Computed values

Compound & Space group & Method & Result & measured \\
\hline
TaMoAuPt intermetallic & Pmmm, No. 47 & PET-OMat-S (machine-learned potential) & G_VRH 88.57 GPa; E_VRH 234.3 GPa; Poisson's ratio from the Hill-averaged bulk and shear moduli 0.323; vL (polycrystal) 4.465 km s⁻¹; transverse acoustic velocity vT in polycrystalline form 2.285 km s⁻¹; Debye temperature from elastic constants 300.1 K & - \\
SrTa2O6 (strontium tantalum oxide) & P4/mmm, No. 123 & DD-RSH-CAM & calculated bandgap energy 4.4 eV & SrTa2O6 (orthorhombic, Pnma): band gap = 4.4 eV \\